DFT results

Crystal, System, Method, Remark, Result
"hydroxylated α-Al2O3(0001), with 15.3 bridging OH per nm²", "N atom (in a molecule with no bond to the surface; bonded to 2 C and Ta; N-C 1.44 to 1.45 Å, N-Ta 2.03 Å; one of 4 alike) of intact adsorbed Ta(NMe2)5, coverage 0.73 per nm²", HSE06 ΔSCF on r2SCAN+rVV10 geometries, not checked against measurements, "core-level N 1s binding-energy shift (relative to N bonded to 2 C and Ta in gaseous Ta(NMe2)5, a mean over 4 such atoms) -0.79 eV"
clean (111) surface of copper, "N atom (bonded to 2 C and As; one of 2 alike) of intact adsorbed As(NMe2)3, coverage 1.14 per nm²", PBEsol ΔSCF on r2SCAN+rVV10 geometries, not checked against measurements; the hole is probably overscreened in this small cell, "core-level N 1s binding-energy shift (relative to N bonded to 2 C and As in gaseous As(NMe2)3, after adding the adsorbate-free surface's work function) 0.09 eV"
clean (110) surface of NiAl, "N atom (in a molecule with no bond to the surface; bonded to 2 C and Ta; N-C 1.44 to 1.45 Å, N-Ta 2.04 Å; one of 4 alike) of intact adsorbed Ta(NMe2)5, coverage 1.08 per nm²", PBEsol ΔSCF on r2SCAN+rVV10 geometries, not checked against measurements; the hole is probably overscreened in this small cell, "core-level N 1s binding-energy shift (relative to N bonded to 2 C and Ta in gaseous Ta(NMe2)5, a mean over 4 such atoms, after adding the adsorbate-free surface's work function) -0.39 eV"
bare Mo(110), "N atom (bonded to 2 C and W) of intact adsorbed W(NtBu)2(NMe2)2, coverage 0.65 per nm²", RPBE ΔSCF on r2SCAN+rVV10 geometries, "not checked against measurements; partly dissociated, with a bond stretched by over 18%; at best metastable, as a reacted form is lower", "core-level N 1s binding-energy shift (relative to N bonded to 2 C and W in gaseous W(NtBu)2(NMe2)2, after adding the adsorbate-free surface's work function) -0.69 eV"
clean (111) surface of iridium, "N atom (bonded to C and W) of intact adsorbed W(NtBu)2(NMe2)2, coverage 0.63 per nm²", PBEsol ΔSCF on r2SCAN+rVV10 geometries, "not checked against measurements; a charge-transfer final state, so the main line may lie higher", "core-level N 1s binding-energy shift (relative to N bonded to C and W in gaseous W(NtBu)2(NMe2)2, after adding the adsorbate-free surface's work function) 0.27 eV"
α-GaN, "vacancy–beryllium complex (V_N–Be_Ga), charge +2, atom: N with 1 Be at 1.69 Å and 3 Ga at 1.95 to 1.98 Å, 1.7 Å from the defect", HSE06 ΔSCF on r2SCAN geometries, such values missed their lab check, core-level N 1s binding-energy shift (relative to the perfect crystal) 0.44 eV
hydroxylated monoclinic HfO2(001) surface (7.6 bridging OH/nm²), "N atom (in C11H24N3Zr; bonded to H, 2 C and Zr; donating an H bond to O) of reacted ZrCp(NMe2)3 (turned into C11H24N3Zr (with H from the slab, on Hf and O)), coverage 0.95 per nm²", HSE06 ΔSCF on r2SCAN+rVV10 geometries, not checked against measurements; other products may be lower, "core-level N 1s binding-energy shift (relative to N bonded to 2 C and Zr in gaseous ZrCp(NMe2)3, a mean over 3 such atoms) 2.42 eV"
SiO2 on the polar faces of GaN, N atom (bonded to 4 Ga at 1.87 to 1.98 Å; 2.0 Å from the defect's centre; 1.6 Å into the GaN from the interface at the Ga face (0001) of GaN) at a Ga dangling bond (backed by three N) (charge 0; spin moment 1 μB; 0.7 Å into the GaN from the interface at the Ga face (0001) of GaN) in a stack, PBEsol ΔSCF on HSE06 geometries, atoms' shifts narrowly missed their lab check; one small model of the interface; the mean of any spin-split line, core-level N 1s binding-energy shift (relative to the same atom without the defect) -0.04 eV
coherently strained Al0.25Ga0.75N on GaN(0001), N atom (bonded to 4 Ga at 1.94 to 1.96 Å; 3.2 Å from the defect's centre; 3.5 Å into the GaN from the interface at the N face (000-1) of GaN) at an N vacancy (charge 0; spin moment 1 μB; 3.6 Å into the GaN from the interface at the N face (000-1) of GaN) in a stack, r2SCAN ΔSCF on HSE06 geometries, atoms' shifts narrowly missed their lab check; one small model of the interface; the alloy is an ordered stand-in; the mean of any spin-split line, core-level N 1s binding-energy shift (relative to the mean line inside the GaN without the defect) -0.15 eV
clean (111) surface of platinum, "N atom (in H3N2; bonded to H and N, and to 2 Pt of the surface) of the adsorbed product of the step N2H4 → NHNH2* + H* (N2H4 dissociates at a bond to H), coverage 0.94 per nm²", r2SCAN ΔSCF on r2SCAN+rVV10 geometries, not checked against measurements; the program warned about the relaxation's electronic state; the product may have lower forms, "core-level N 1s binding-energy shift (relative to N bonded to 2 H and N in gaseous N2H4, after adding the adsorbate-free surface's work function) -0.66 eV; initial-state part of the N 1s shift (relative to N bonded to 2 H and N in gaseous N2H4, after adding the adsorbate-free surface's work function) 3.92 eV; final-state (screening) part of the N 1s shift (relative to N bonded to 2 H and N in gaseous N2H4, after adding the adsorbate-free surface's work function) -4.58 eV"
low-cristobalite SiO2 (101) facet terminated by single silanols at 4.9/nm², "N atom (in C4H13N2O3Si; bonded to 2 C and Si; one of 2 alike) of the adsorbed product of the step O-SiH(NMe2)2* + O3 → O-SiH(NMe2)(NMeCH2-OOOH)* (earlier: SiH(NMe2)3 binds at O-H and loses NMe2 as HNMe2), coverage 0.61 per nm²", r2SCAN ΔSCF on r2SCAN+rVV10 geometries, not checked against measurements; the product may have lower forms, core-level N 1s binding-energy shift (relative to N bonded to 2 C and Si in gaseous SiH(NMe2)3) 0.88 eV; initial-state part of the N 1s shift (relative to N bonded to 2 C and Si in gaseous SiH(NMe2)3) 1.51 eV; final-state (screening) part of the N 1s shift (relative to N bonded to 2 C and Si in gaseous SiH(NMe2)3) -0.63 eV
bare wurtzite ZnO(10-10), "N atom (in C9H17N2Zr; bonded to 2 C and Zr, and to Zn of the surface; one of 2 alike) of the adsorbed product of the step ZrCp(NMe2)3 → Zr(C5H5)(NMe2)2* + NMe2*, coverage 0.75 per nm²", HSE06 ΔSCF on r2SCAN+rVV10 geometries, not checked against measurements; the product may have lower forms, "core-level N 1s binding-energy shift (relative to N bonded to 2 C and Zr in gaseous ZrCp(NMe2)3, a mean over 3 such atoms) 0.88 eV"
bare β-Si3N4(0001), "N atom (bonded to 2 C and Ti) of intact adsorbed Ti(NMe2)4, coverage 0.67 per nm²", PBEsol ΔSCF on r2SCAN+rVV10 geometries, "not checked against measurements; the surface is metastable, as it has a lower form; at best metastable, as a reacted form is lower; less sure, as electrons probably drifted into a level that the hole pulls down", core-level N 1s binding-energy shift (relative to N bonded to 2 C and Ti in gaseous Ti(NMe2)4) 2.03 eV
"Ru(0001), with a full layer of H in fcc hollows", "N atom (in C11H24HfN3, which has no bond to the surface; bonded to H, 2 C and Hf) of reacted HfCp(NMe2)3 (turned into C11H24HfN3 (with H from the slab, with no bond to the surface)), coverage 0.99 per nm²", RPBE ΔSCF on r2SCAN+rVV10 geometries, "not checked against measurements; other products may be lower; the hole is probably overscreened in this small cell; a charge-transfer final state, so the main line may lie higher", "core-level N 1s binding-energy shift (relative to N bonded to 2 C and Hf in gaseous HfCp(NMe2)3, a mean over 3 such atoms, after adding the adsorbate-free surface's work function) 2.91 eV"
bare W(110), "N atom (bonded to 3 H, and to W of the surface) of intact adsorbed NH3, coverage 0.88 per nm²", PBEsol ΔSCF on r2SCAN+rVV10 geometries, not checked against measurements, "core-level N 1s binding-energy shift (relative to N bonded to 3 H in gaseous NH3, after adding the adsorbate-free surface's work function) -0.45 eV"
hydroxylated rutile SnO2(110) with 4.7 terminal and 4.7 bridging OH per nm², "N atom (in C4H12N2Sn; bonded to 2 C and Sn) of the adsorbed product of the step O-H* + O-Sn(NMe2)3* → (O)2Sn(NMe2)2* + HNMe2 (earlier: Sn(NMe2)4 binds at O-H and loses NMe2 as HNMe2), coverage 0.78 per nm²", r2SCAN ΔSCF on r2SCAN+rVV10 geometries, not checked against measurements; the product may have lower forms, core-level N 1s binding-energy shift (relative to N bonded to 2 C and Sn in gaseous Sn(NMe2)4) 0.30 eV; initial-state part of the N 1s shift (relative to N bonded to 2 C and Sn in gaseous Sn(NMe2)4) 1.18 eV; final-state (screening) part of the N 1s shift (relative to N bonded to 2 C and Sn in gaseous Sn(NMe2)4) -0.88 eV